| compound | case | functional | remark | result |
|---|---|---|---|---|
| bare Cu(111) surface | reaction CoCp2 → Co(C5H5)* + C5H5* (CoCp2 = bis(cyclopentadienyl)cobalt) at a full inhibitor layer of butanethiol (bound by BuSH → C4H9S* + ½ H2; 6.1 per nm²), 1.48 nm² cell, gas at 10 Pa | transition-state theory on optB88-vdW//r2SCAN+rVV10 | not checked against measurements; a surface atom is drawn up, over an unknown barrier; from a constrained structure, not a true saddle; with estimated vibrations | Arrhenius Ea of the reaction from the adsorbed state at 250 °C 3.00 eV; log10 of the forward rate constant from the adsorbed state (s⁻¹) at 250 °C -16.2; log10 of the reactive sticking probability at 250 °C -29.0 |
| a-Al2O3 slab with 7.2 surface OH per nm² | reaction acetone → acetone* (bound by its C and its O), 1.11 nm² cell, gas at 10 Pa | transition-state theory on rev-vdW-DF2//r2SCAN+rVV10 | this method missed its lab check on sticking probabilities; a lower path may exist; includes a surface proton's move; one patch of a glass that a learned potential made; the slab has a lower form | Arrhenius Ea of the reaction from the adsorbed state at 250 °C 1.10 eV; log10 of the forward rate constant from the adsorbed state (s⁻¹) at 250 °C 1.4; log10(r_fwd / s⁻¹) per site at 250 °C, reverse reaction neglected -3.3 |